Calculated properties

δ′-NbN [P63/mmc], oxygen atom occupying a nitrogen lattice site, 1 out of 18 by PBEsol -> cell parameter a 2.956 Å, unit cell dimension c 5.523 Å, average nearest-neighbor distance at the 6-coordinate dopant site 2.229 Å, lattice volume change on a per-atom basis 0.242 %
ordered Sn0.5Ge0.5O2 [Cmmm], nitrogen atom occupying an oxygen lattice site (next to 1 Ge and 2 Sn), 1 out of 16 by PBE -> cell parameter a 6.546 Å, lattice parameter b 6.665 Å, unit cell dimension c 3.097 Å, average nearest-neighbor distance at the 3-coordinate dopant site 2.033 Å, lattice volume change on a per-atom basis 0.919 %
LiFeAs [P4/nmm], gallium atom occupying a lithium lattice site, doped with 25% gallium by PBEsol -> cell parameter a 3.822 Å, unit cell dimension c 5.752 Å, average nearest-neighbor distance at the 9-coordinate dopant site 2.658 Å, lattice volume change on a per-atom basis -0.523 %
Sc2GeSiO7 [Cm] by r2SCAN -> cell parameter a 6.535 Å, lattice parameter b 8.623 Å, unit cell dimension c 4.816 Å, mass per unit volume 3.794 g/cm^3, average nearest-neighbor distance 1.749 Å, angle β between the conventional lattice vectors a and c 102.6 °
Mg2GeSiO6 [R3], gold atom occupying a magnesium lattice site (site 2 of 2), 1 out of 8 by PBEsol -> cell parameter a 4.890 Å, unit cell dimension c 13.85 Å, average nearest-neighbor distance at the 6-coordinate dopant site 2.264 Å, lattice volume change on a per-atom basis 2.788 %
Al2B3P5 [Cm], mercury atom occupying a boron lattice site (site 3 of 3), 1 out of 9 by PBEsol -> cell parameter a 11.87 Å, lattice parameter b 3.450 Å, unit cell dimension c 8.633 Å, average nearest-neighbor distance at the 4-coordinate dopant site 2.434 Å, lattice volume change on a per-atom basis 4.636 %
ordered GaSe0.75S0.25 [P3m1], iron atom occupying a gallium lattice site (site 4 of 4), (0001)-oriented, in-plane biaxial strain of +2%, 1 of 16 sites doped by PBE+D3(BJ) -> cell parameter a 3.813 Å, unit cell dimension c 15.32 Å, average nearest-neighbor distance at the 4-coordinate dopant site 2.382 Å, lattice volume change on a per-atom basis -1.438 %
ordered CsCl0.5Br0.5 [P4/mmm] by PBEsol -> cell parameter a 5.891 Å, unit cell dimension c 4.168 Å